Simulation summary

According to HSE, K2NaZnF6 (Fm-3m) has a density of states N(E) averaged over approximately EF ± 0.2 eV of 0.784 states/eV per atom.

At the DFT-LDA level, a thin film exposing the (100) face of Mn3Ga2Al2 (thickness ≈ 8 Å, indices referred to the ordered cell, Sn substituted for the outermost Al) shows a density of states N(E) averaged over approximately EF ± 0.2 eV of 0.609 states/eV per atom, a spin polarization near the Fermi level of -15.08 % and a maximum local spin moment of 3.289 μ_B.

At the r²SCAN level, a (100) slab of Cs3PtO4 (I4/mmm) (slab thickness = 16.8 Å) shows a density of states N(E) averaged over approximately EF ± 0.2 eV of 1.445 states/eV per atom.

At the GGA-PBEsol level, PtNi2Cu3 (P3m1) shows a density of states N(E) averaged over approximately EF ± 0.2 eV of 0.927 states/eV per atom, a spin polarization near the Fermi level of -36.78 %, a polycrystalline shear modulus in the Voigt-Reuss-Hill approximation of 85.12 GPa, a Young's modulus E in the Hill approximation of 224.4 GPa, a second-order elastic constant C11 of 361.2 GPa and a second-order elastic constant C12 of 147.1 GPa.